formula & symmetry & case & functional & remark & result \\
\hline
CaCu6O8 & Fm-3m & Cl substituting for O, 1 in 32 & DFT (PBEsol) & - & density of states within about 0.4 eV of the Fermi level 0.486 states/eV per atom \\
TaNb2WCo8 & P3m1, trigonal & point defect Zr_{Nb} (next to 12 Co, 1 Nb and 3 W), substitution level 1/6 & r2SCAN+SOC & - & density of states within about 0.4 eV of the Fermi level 1.392 states/eV per atom \\
Mg3Y3Ir2Zn & P31m & - & vdW-DF-cx & - & density of states within about 0.4 eV of the Fermi level 0.634 states/eV per atom \\
BaCu4As2 & R-3m, rhombohedral & point defect Si_{As}, substitution level 1/8 & rev-vdW-DF2 & - & density of states within about 0.4 eV of the Fermi level 0.306 states/eV per atom \\
1T-TaS2 & P-3m1 & - & HSE06+D3(BJ) & - & density of states within about 0.4 eV of the Fermi level 0.371 states/eV per atom \\
Pu2AsP & P4/mmm & - & HSE06 hybrid DFT & - & density of states within about 0.4 eV of the Fermi level 0.510 states/eV per atom; spin polarisation near the Fermi level 87.53 %; largest spin moment on one atom 4.663 μB \\
TiCu2Al & Fm-3m, cubic & point defect Cd_{Al}, substitution level 1/8 & HISS & - & density of states within about 0.4 eV of the Fermi level 0.289 states/eV per atom \\
PtNi2CuAl4 & Pmmm & - & r2SCAN+rVV10 & - & density of states within about 0.4 eV of the Fermi level 0.307 states/eV per atom \\
Sr2PdCuAs2 & Amm2, orthorhombic & - & r2SCAN meta-GGA & - & density of states within about 0.4 eV of the Fermi level 0.292 states/eV per atom \\
CaMg4Rh & Pmma & neutral Mg-on-Ca antisite, 24-atom cell & optB86b-vdW & - & density of states within about 0.4 eV of the Fermi level 0.516 states/eV per atom \\
InCr3VTe8 & R3m, rhombohedral & point defect Vac_{Te}[0] (next to 3 Cr and 1 In), cell size N_atoms = 26 & r2SCAN+rVV10 & - & density of states within about 0.4 eV of the Fermi level 0.379 states/eV per atom; spin polarisation near the Fermi level 70.24 %; net spin moment of the cell 20.07 μB; largest spin moment on one atom 3.402 μB \\
LaTiGe3 & P63/mmc & neutral La vacancy, 30-atom cell & HSE06 hybrid DFT & - & density of states within about 0.4 eV of the Fermi level 0.220 states/eV per atom \\
HfZrCr4 & F-43m & neutral Zr-on-Hf antisite, 24-atom cell & MS2 & - & density of states within about 0.4 eV of the Fermi level 0.824 states/eV per atom \\
Ti7GaN2 & Fm-3m, cubic & point defect H_{N}, substitution level 1/8 & HSE06 hybrid DFT & doubtful: the average over energy may be far from the value at the Fermi level itself, and can even change the other way & density of states within about 0.4 eV of the Fermi level 0.611 states/eV per atom \\
Fe2Al3Si & Fd-3m & Ga substituting for Si, 1 in 4 & r2SCAN-L & - & density of states within about 0.4 eV of the Fermi level 0.588 states/eV per atom \\
Sr2Pt3AuGa4 & C222 & Al substituting for Ga (site 1 of 3), 1 in 12 & r2SCAN meta-GGA & - & density of states within about 0.4 eV of the Fermi level 0.456 states/eV per atom \\
ZrSn3Te7S & Pm, monoclinic & - & HSE06+D3(BJ) & - & density of states within about 0.4 eV of the Fermi level 0.391 states/eV per atom \\
PbSi5Ge6 & P3m1 & neutral Ge vacancy (site 2 of 6), 36-atom cell & HSE06 hybrid DFT & - & density of states within about 0.4 eV of the Fermi level 0.151 states/eV per atom \\
Sr2Cu4GaSn3 & P-4m2, tetragonal & point defect V_{Cu}[0] (site 1 of 3), cell size N_atoms = 30 & r2SCAN meta-GGA & - & density of states within about 0.4 eV of the Fermi level 0.428 states/eV per atom \\
Sr3Ta4O12 & Im-3, cubic & point defect Ca_{Sr}, substitution level 1/6 & r2SCAN+SOC & - & density of states within about 0.4 eV of the Fermi level 0.169 states/eV per atom \\
Ca4GeP & P4/mmm, tetragonal & point defect Sc_{Ca}, substitution level 1/16 & DFT-LDA & - & density of states within about 0.4 eV of the Fermi level 0.485 states/eV per atom \\
CrCoP & Pnma, orthorhombic & - & HSE12 & - & density of states within about 0.4 eV of the Fermi level 0.108 states/eV per atom; spin polarisation near the Fermi level 34.02 %; largest spin moment on one atom 3.001 μB \\
Sr2ScAu4Ga3 & P-4m2, tetragonal & point defect Au_{Ga}[0] (5-fold site), cell size N_atoms = 30 & HSE06 hybrid DFT & - & density of states within about 0.4 eV of the Fermi level 0.421 states/eV per atom \\
PdAl2 & Fm-3m & Pt substituting for Pd, 12.5% Pt & r2SCAN meta-GGA & - & density of states within about 0.4 eV of the Fermi level 0.376 states/eV per atom \\